r2SCAN+rVV10 run on single bismuth atom on free-standing graphene with a divacancy whose 4 rim atoms alternate N, O, N, ..., at its adsorption site (remark: the spin state depends on the k-mesh) finished: Hirshfeld moment of Bi = 1.68 μB, net spin moment = 2 μB